DFT results

1. InGaZnO$_4$ in the amorphous state, Zn atom (bonded to 4 O; 3.59 Å from the defect) at interstitial H (charge -1; as H on metal; nearest metals Ga at 1.6 Å, Zn at 1.7 Å, In at 2.9 Å, Zn at 3.0 Å and Zn at 3.5 Å): r²SCAN (remark: not checked against measurements; a learned potential made the glass; usually not the lowest form at this charge; includes a lasting rearrangement of the glass; without the cell's charged background, about 0.2 eV higher per unit of positive charge; with the core hole its sign may differ) Zn 1s binding energy shift without final-state effects, relative to the Zn average in the defect-free film 0.14 eV, Zn 1s BE shift (initial state only, same atom, defective minus pristine) -0.20 eV